Calculated properties

hybrid DFT (HSE06) run on SnGe₄Si₇ [P3m1] (remark: doubtful: the gap is so narrow that the bands may be inverted) finished: average electron effective mass = 0.27 m_0